First-principles data

HSE06 run on rock-salt MgS (Fm-3m) finished: theoretical least direct gap = 4.86 eV
r2SCAN+rVV10 run on ScSbTe3 (R3m) finished: energy of formation = -0.77 eV/atom